According to HISS, the C self-interstitial (C_i) in 4H-SiC (μ_tot(q = 0) = 2 μB, μ_tot(q = -1) = 1 μB, q = 0 in a metastable atomic configuration) (remark: such values missed their lab check) has a relaxation energy (charge 0, from the geometry of charge -1) of 1.26 eV, a Huang Rhys factor (charge 0, from the geometry of charge -1) of 27, an effective phonon energy (charge 0, along the 0/-1 configuration coordinate) of 45 meV, a relaxation energy (charge -1, from the geometry of charge 0) of 0.92 eV, a Huang Rhys factor (charge -1, from the geometry of charge 0) of 15 and an effective phonon energy (charge -1, along the 0/-1 configuration coordinate) of 57 meV.
At the r²SCAN level, substitutional As on the Ga site (As_Ga) in GaN (gallium nitride) (μ_tot(q = +1) = 1 μB, μ_tot(q = 0) = 0 μB) (remark: one charge is never the lowest (negative U); such values missed their lab check) shows a relaxation energy (charge +1, from the geometry of charge 0) of 1.24 eV.
At the r²SCAN level, the N self-interstitial (N_i) in beta-Si3N4 (μ_tot(q = 0) = 1 μB, μ_tot(q = -1) = 0 μB, q = 0 in a metastable atomic configuration) (remark: from an extrapolated curve; such values missed their lab check) shows a relaxation energy (charge 0, from the geometry of charge -1) of 1.28 eV and a Huang Rhys factor (charge 0, from the geometry of charge -1) of 26.
At the HSE06 level, an interstitial Rh atom (Rh_i) in monoclinic HfO2 in P21/c, monoclinic (μ_tot(q = +2) = 1 μB, μ_tot(q = +1) = 0 μB) (remark: such values missed their lab check) shows a relaxation energy (charge +2, from the geometry of charge +1) of 0.91 eV, a Huang Rhys factor (charge +2, from the geometry of charge +1) of 25, an effective phonon energy (charge +2, along the +2/+1 configuration coordinate) of 30 meV, a relaxation energy (charge +1, from the geometry of charge +2) of 0.98 eV, a Huang Rhys factor (charge +1, from the geometry of charge +2) of 25 and an effective phonon energy (charge +1, along the +2/+1 configuration coordinate) of 32 meV.